formula & symmetry & system & theory & result \\
\hline
ordered CsMg0.5Zn0.5F3 & Fm-3m, #225 & Sb replacing Zn (SbZn), 1/4 substitution & DFT-r2SCAN & net spin magnetisation per cell 0.998 μ_B; highest spin magnetic moment among all atomic sites 0.404 μ_B \\
Ni3Fe & Pmmn, #59 & (100) surface plane, 8.0 Å slab & MACE-MPA-0 (machine-learned potential) & surface energy 2.2 J m⁻² \\